First-principles data

La2S2Te (space group Immm, No. 71) by PET-OMAD-S (machine-learned potential) → volume 35.3 A^3/atom